crystal; space group; system; method; remark; result; lab value
Pb3MgSe4; #166; neutral point defect V_Mg, pure-element reservoirs, 32-atom supercell; rSCAN; doubtful: it includes the strain energy of another functional's geometry; E_f 3.64 eV; -
Sc2GaN3; P-3m1; -; PBEsol; -; calculated direct gap Eg,dir 1.930 eV; -
C15b Laves phase Ni4MgCa; -; point defect Ag_Mg, 1 out of 4; PBE; doubtful: it includes the strain energy of another functional's geometry; energy of substitution 0.50 eV; -
Al2VTi3C2; #156; -; PBEsol; -; DOS near EF (about ±0.4 eV) 0.447 states/eV per atom; -
Au2CuSn3; Cmc21; As substituting for Sn (next to 4 Au and 2 Cu), 16.7% As; r²SCAN+D3(BJ); -; DOS near EF (about ±0.4 eV) 0.351 states/eV per atom; -
GeSi7; #146; -; r2SCAN; -; DOS near EF (about ±0.4 eV) 0.076 states/eV per atom; -
SrHBr; P4/nmm; -; HSE06@PBE; -; calculated bandgap 4.91 eV; -
AuK3Ge4; #59; (100) surface, 16.4-Å-thick slab; PBEsol; -; E_vac − E_VBM 3.06 eV; -
Ni2FeMn; #123; -; PBE; -; lowest Γ-point phonon frequency excluding acoustic modes (imaginary reported as negative) 145.7 1/cm; -
Bi2O2S (bismuth oxysulfide); #164; neutral point defect V_Bi, pure-element reservoirs, 30-atom supercell; PET-OMat-S (machine-learned potential); -; E_f 4.29 eV; -
GaBP2; R3m; -; MACE-MPA-0 (machine-learned potential); without LO-TO splitting; maximum zone-center phonon frequency (no LO-TO splitting) 550 1/cm; -
InLi; #221; neutral point defect Li_In, supercell of 32 atoms, under indium-rich conditions; PBEsol; doubtful: it includes the strain energy of another functional's geometry; E_f 0.77 eV; -
WZ indium arsenide; -; (11-20) surface, 4.3-Å-thick slab; PBE; doubtful: it includes the strain energy of another functional's geometry; surface energy per unit area 0.36 J/m2; InAs (F-43m): surface energy = 0.43 J/m² (single crystal, (110) face, indentation)
Co2Ta4N; #227; neutral point defect Ta_Co, pure-element reservoirs, 28-atom supercell; PET-OMat-S (machine-learned potential); -; E_f 1.10 eV; -
LiSi2N3; Cmc21; (110) surface, 9.1 Å film; PBE+D3; -; conduction band minimum below the vacuum level 1.83 eV; -
AlScYN3; #15; -; PET-OMat-S (machine-learned potential); -; "G_VRH 100.2 GPa; Hill Young's modulus EH 253.7 GPa; highest Γ-point phonon frequency of the simulation cell 656.0 1/cm"; -
Pd; Fm-3m; (001) surface, 11.6 Å film; BLYP; doubtful: it includes the strain energy of another functional's geometry; surface energy per unit area 0.95 J/m2; Pd (fcc, Fm-3m): mean surface energy = 2.1 J/m²
CaLiH3; #221; -; PBEsol; doubtful; ε(0) 22.2; -
ScTe; P63/mmc; Y substituting for Sc, 6.25% Y; PBEsol; -; DOS near EF (about ±0.4 eV) 0.558 states/eV per atom; -
Ti3TaNb2C6; P2/m; -; PET-OMAD-S (machine-learned potential); -; E_f -0.84 eV atom⁻¹; -
Al6Co; #12; (100) surface, 8.6-Å-thick slab; MACE-MPA-0 (machine-learned potential); -; surface energy per unit area 0.69 J/m2; -
Ga2AlP3; -; (010) film, about 12 Å thick ({110} on the underlying cubic axes); HSE06@PBE; -; conduction band minimum below the vacuum level 4.08 eV; -
1T-titanium diselenide; #164; point defect As_Se, 1 out of 18; rev-vdW-DF2; -; DOS near EF (about ±0.4 eV) 0.352 states/eV per atom; -
AlIn6P5As2; #160; -; PBE; -; "calculated largest gap near EF 0.231 eV; calculated highest occupied to lowest unoccupied eigenvalue gap 0.231 eV"; -